{"compound": "m-zirconia", "system": "substitutional Ti on the Zr site complexed with substitutional Y on the Zr site (TiZr–YZr), charge 0, spin 1/2, about C1 symmetry, nucleus: Zr with 7 O at 2.01 to 2.35 Å, 2.19 Å from the atom with the most spin", "method": "DD-PBE0 on HSE06 geometries", "remark": "a lower, rearranged state exists; the isotropic part is numerically unsure by about 3 MHz; the isotropic part lacks core polarization", "isotropic hyperfine parameter a for zirconium-91 [MHz]": 10.9}
{"compound": "the reaction Ru(dmbd)(CO)3* → Ru(CO)3* + dmbd* on Ru(10-15) precovered with 5.9 NH per nm²", "system": "1.69 nm² cell, dmbd: 2,3-dimethylbutadiene", "method": "harmonic transition-state theory on r2SCAN+rVV10//rev-vdW-DF2", "remark": "the same calculation in rev-vdW-DF2 missed its lab check on clean surfaces' barriers; the layer rearranges into a higher form than its reference, and a lower one may exist; the search may have missed a lower arrangement of the layer; may be too fast, as any rise to the separated fragments isn't counted", "log₁₀ of the reaction probability per gas-surface collision at 300 °C, without blocking by the layer": 0.0}
{"compound": "gaseous GeCl(OMe)", "system": "name: chloro(methoxo)germanium", "method": "binary-encounter-Bethe (BEB) theory on G0W0 levels//ωB97X-D3(BJ)", "remark": "this method missed its lab check", "maximum total electron-impact ionization cross section [Å²]": 11.7}
{"compound": "zincblende indium phosphide", "space_group": "F-43m", "system": "substitutional N on the P site complexed with P on the In site (NP–PIn), +1 charge state, S = 1/2, near-C3v symmetry", "method": "DD-PBE0 on HSE06 geometries", "remark": "this charge is never the stable one", "net unpaired spin on all indium atoms combined [electrons]": -0.01, "net unpaired spin on all nitrogen atoms combined [electrons]": 0.79, "net unpaired spin on all phosphorus atoms combined [electrons]": 0.22}
{"compound": "α-quartz SiO2(10-10) with 7.6 × 10¹⁴ vicinal silanols cm⁻²", "system": "etch step (*O)2SiF2 + H2O(g) → (*O)SiF2(OH) + *OH (H2O breaking the Si-O back bond; once the site has reacted with 1 HF), cell area 1.31 nm²", "method": "HSE06-D3(BJ)//r2SCAN+rVV10 with a CCSD(T) cluster correction", "remark": "r2SCAN+rVV10 missed its lab check on barriers; a higher saddle may lie on the way", "forward barrier from the adsorbed state [eV]": 1.50, "saddle-point energy relative to the separated-reactant asymptote [eV]": 0.83, "energy barrier for the reverse reaction [eV]": 1.16}
{"compound": "initially clean Si(100)-p(2×2) (asymmetric dimers) with 6.8 HCl/nm² added", "system": "recoil ejection of Si2HCl3 from the surface, 23.22 eV of recoil energy imparted along the outward normal to the entire Si2HCl3 moiety, attached via 2 Si–Si bonds with its Si lying 3.16 Å beneath the topmost atom, 1.18 nm² simulation cell, 0 K, single run", "method": "r2SCAN molecular dynamics", "net potential-energy increase ΔEp after 75.73 fs [eV]": 6.77, "net potential-energy increase ΔEp after 87.21 fs [eV]": 7.06, "net potential-energy increase ΔEp after 101.1 fs [eV]": 7.09}
{"compound": "(Na, Al) co-doped layered hexagonal ZnO with 25% Na and 25% Al on the cation sites, layers held flat", "system": "zero stress, one Zn24Na12Al12O48 special quasirandom structure (SQS)", "method": "PBEsol", "remark": "not checked against measurements", "total energy relative to the wurtzite structure [meV per formula unit]": 46.3}
{"compound": "Ir(111), with a quarter layer of O in fcc hollows (2×2)", "system": "Cl atom (bonded to Si, and to Ir of the surface) of intact adsorbed SiH3Cl, coverage 0.98 per nm²", "method": "RPBE ΔSCF on r2SCAN+rVV10 geometries", "remark": "not checked against measurements; at best metastable, as a reacted form is lower", "Cl 2p3/2 BE shift (after adding the work function of the surface without adsorbates, reference: Cl attached to Si in SiH3Cl vapor) [eV]": -1.10}
{"compound": "Br-substituted γ-InSe (R3m, 2% Br on the Se site, 3.4×10²⁰ cm⁻³)", "system": "bulk layered crystal, neutral dopants (q = 0) in a periodic array, site coordinated by 3 In in the higher-z half of its layer, cell vectors fixed at the undoped r2SCAN+rVV10 lattice, site symmetry 3m, no spin-orbit interaction", "method": "r2SCAN on r2SCAN+rVV10 geometries", "remark": "not checked against measurements; another form is close in energy, and other methods may prefer it", "dopant-induced VB edge shift (host-core reference) [eV]": -0.033, "spectral weight PKm(k) of the valence band edge state [%]": 98, "projection of the VBM state onto Br [%]": 0.4, "change in CBM energy due to doping, with the host atom cores as reference [eV]": -0.045, "Bloch character retained by the conduction band edge [%]": 99, "bromine character of the conduction band edge [%]": 0.9}
{"compound": "La2Hf2O7 (amorphous)", "system": "reaction La-O + NH3 → La-NH2 + H-O of one molecule with one La-O bond, at one 2.43 Å bond picked for a low transition state, with the attacked La bonded to 5 O, and the leaving O to 1 Hf and 2 La at angles of 118° and 129° to the bond, with the molecule beside it, before it reacts", "method": "r2SCAN+rVV10", "remark": "a learned potential made the glass; other bonds change too", "distance between the attacked La and the leaving O [angstrom]": 2.55, "d(La–N) between the attacked atom and the N from the molecule [angstrom]": 2.92, "separation between the incoming molecule's N and the transferred H [angstrom]": 1.04, "leaving O–transferred H separation [angstrom]": 1.76}
{"compound": "ordered Ga0.75Al0.25P", "space_group": "P-43m", "system": "substitutional Ir on the Ga site (IrGa), atomically ordered alloy", "method": "r2SCAN with HSE06 band edges", "remark": "spin-orbit coupling matters here, and is left out; less sure for a partly filled d or f shell; a charge may not be stable; a lower state may be missing", "(2+/+) level relative to the valence band maximum [eV]": 0.27, "(2+/+) level's depth below the conduction band minimum [eV]": 2.02}
{"compound": "h-boron nitride", "system": "substitutional Al on the B site complexed with substitutional C on the B site (AlB–CB), at the measured lattice, charge 0, spin 1/2, about C1 symmetry, nucleus: N with 1 C at 1.43 Å and 2 B at 1.45 to 1.49 Å, 1.43 Å from the atom with the most spin", "method": "r2SCAN on HSE06 geometries", "remark": "in a test radical the isotropic part was over 25% off the all-electron value", "isotropic hyperfine parameter A_iso of ¹⁴N [MHz]": -3.05, "¹⁴N anisotropic hyperfine constant b (A∥ = a + 2b) [MHz]": 0.99}
{"compound": "initially clean a-HfO2 carrying 2.5 HCl per square nanometre", "system": "recoil ejection of Hf from the surface, θ = 0° kick along the outward normal to Hf, anchored by 5 Hf-O and 2 Hf-Cl bonds, 1.56 Å below the highest atom, 1.19 nm² cell, 0 K", "method": "r2SCAN molecular dynamics", "remark": "not checked against measurements; may be off, as the trajectory didn't conserve energy well; a learned potential made the glass", "residual outward E_trans of escaped HfClO(OH) (est., E_recoil = 19.06 eV) [eV]": 0.91}
{"compound": "cubic yttrium oxide", "space_group": "Ia-3", "system": "substitutional Bi on the Y site (BiY), charge +1, spin 1/2, on the Y site with 6 O at a mean 2.28 Å, about S6 symmetry, nucleus: O with 1 Bi at 2.26 Å and 3 Y at 2.29 to 2.37 Å, 2.26 Å from the atom with the most spin, mean of 6 alike", "method": "HSE06", "remark": "this charge is never the stable one", "¹⁷O principal hyperfine coupling constant (smallest in magnitude) [MHz]": -20.1, "¹⁷O HFC principal value Aii (second largest in magnitude) [MHz]": -20.3, "¹⁷O principal hyperfine coupling constant (largest in magnitude) [MHz]": -80.9, "core contribution to the ¹⁷O Fermi contact term [MHz]": 16.6}
{"compound": "Pca2_1 Hf0.5Zr0.5O2 (111) slab in vacuum (6 cation layers)", "system": "c polar axis, Hf and Zr ordered in alternate planes, 1×2 lateral cell, 2 pairs of OH⁻ (positive face) and H⁺ (negative face), 2 Y at Hf sites plus 1 O vacancy per 91 Å² cell, dopants in the surface cation layer of the positive face", "method": "r2SCAN on r2SCAN+rVV10 geometries", "remark": "not checked against measurements; includes a lasting rearrangement of the host; sensitive to the arrangement of H", "doping-induced change in the vacuum level difference (positive polar surface minus negative polar surface) [eV]": -0.23}
{"compound": "4H-SiC(0001), with one H on each top Si atom", "system": "recoil ejection of C from the surface, kick 50° from the outward normal at a random open azimuth to the C atom, which has 4 C-Si bonds to the surface and lies 2.10 Å below the highest atom, 0.98 nm² cell at 0 K, one trajectory after a recoil of 21.06 eV", "method": "r2SCAN molecular dynamics", "net potential-energy increase ΔEp after 47.19 fs [eV]": 15.61, "net potential-energy increase ΔEp after 56.82 fs [eV]": 16.49, "net potential-energy increase ΔEp after 68.33 fs [eV]": 16.65, "net potential-energy increase ΔEp after 80.17 fs [eV]": 16.41}
{"compound": "Co(CO)3(NO)(ads) on (Al,Co)-terminated CoAl(110) with preadsorbed Al (14.3 nm⁻²)", "system": "supercell area of 0.91 nm²", "method": "rev-vdW-DF2", "remark": "the surface itself rearranges; the layer rearranges into a lower form than its reference; an adsorbed state may be short-lived", "adsorbate N–O bond length [angstrom]": 1.56}
{"compound": "O-site vacancy in amorphous quaternary In–Ga–Zn–O, In:Ga:Zn = 3:2:1", "system": "Δμ = 0 relative to ½O2, EF = CBM, sample 6 with 174 atoms", "method": "DD-PBE0", "remark": "a learned potential made the glass; not checked against measurements", "E_form (q = +2, most stable site) [eV]": 2.33}
{"compound": "a-InGaO (In:Ga = 1:1)", "system": "O atom (bonded to 3 In and 1 Ga; 3.38 Å from the defect) at interstitial H (charge -1; as H on metal; nearest metals In at 1.8 Å, In at 2.0 Å, Ga at 3.1 Å, Ga at 3.5 Å and Ga at 3.7 Å)", "method": "LAK on r2SCAN geometries", "remark": "such values missed their lab check; a learned potential made the glass; usually not the lowest form at this charge", "¹⁷O NMR quadrupolar coupling parameter C_Q [MHz]": 1.87}
{"compound": "amorphous In-Ga-Zn-O (In:Ga:Zn = 3:1:1)", "system": "O atom (bonded to 4 In; 3.31 Å from the defect) at an O vacancy holding two H (charge 0; as two H on metals; the missing O was bonded to 1 In and 2 Ga; nearest metals Ga at 2.0 Å, Ga at 2.2 Å, In at 2.7 Å, In at 3.4 Å and In at 3.6 Å)", "method": "HSE06 on r2SCAN geometries", "remark": "such values missed their lab check; a learned potential made the glass", "¹⁷O NMR quadrupolar coupling parameter C_Q [MHz]": 2.15}
{"compound": "Si-Si bond cleavage in Si(SiH3)F2-SiH3 (a cluster model of silicon) by HF2⁻ in aqueous solution", "system": "no additional explicit waters, 1 M etchant, associative pathway", "method": "ωB97M-V/C-PCM//B3LYP-D4", "remark": "this method missed its lab check; with so few waters the barrier may be far off", "largest free energy barrier at 25 °C measured from the reactants or any preceding minimum [kJ mol⁻¹]": 61.3, "log10 of the Eyring rate constant per bond (s⁻¹) at 25 °C and 1 M etchant": 2.0}
{"compound": "ordered Hf0.5Zr0.5O2", "space_group": "Pc", "system": "substitutional Ti on the Hf site complexed with interstitial H (Ti_Hf–H_i), polar orthorhombic phase, Hf and Zr in alternate (001) planes, charge 0, spin 1/2, about C1 symmetry, nucleus: Hf with 7 O at 2.02 to 2.26 Å, 3.99 Å from the atom with the most spin", "method": "HSE06", "remark": "hardly checked against measurements for such a metal; the isotropic part lacks core polarization", "¹⁷⁷Hf HFC principal value Aii (lowest in magnitude) [MHz]": 1.13, "principal component of A(¹⁷⁷Hf) with the second-largest magnitude [MHz]": 1.19, "hafnium-177 hyperfine interaction tensor eigenvalue farthest from zero [MHz]": 1.54}
{"compound": "a bilayer of SnSSe (S-Sn-Se from the bottom) on GaSe in AbbA CaB stacking", "system": "sites lettered from the bottom, anions in capitals, strained to a common lattice", "method": "rev-vdW-DF2 with spin-orbit coupling", "remark": "not checked against measurements", "VB maximum position w.r.t. the vacuum above the slab (at 0.25 of the Γ→K segment) [eV]": -5.644, "layer 1 contribution to the VBM (layers counted from the bottom) [%]": 89, "layer 2 contribution to the VBM (layers counted from the bottom) [%]": 11, "CBM energy at the M point referenced to the top-surface vacuum level [eV]": -5.368, "layer 1 contribution to the CBM (layers counted from the bottom) [%]": 2, "layer 2 contribution to the CBM (layers counted from the bottom) [%]": 98}
{"compound": "hexagonal germanium dioxide", "system": "substitutional Hf on the Ge site complexed with substitutional Hf on the Ge site (HfGe–HfGe), charge +1, spin 1/2, about C1 symmetry, nucleus: O with 1 Ge at 1.74 Å and 1 Hf at 1.94 Å, 2.54 Å from the atom with the most spin", "method": "r2SCAN on HSE06 geometries", "remark": "a lower, rearranged state exists", "oxygen-17 quadrupole coupling constant (QCC) [MHz]": -4.30, "integrated spin magnetization in the atom's Voronoi volume [electrons]": 0.126}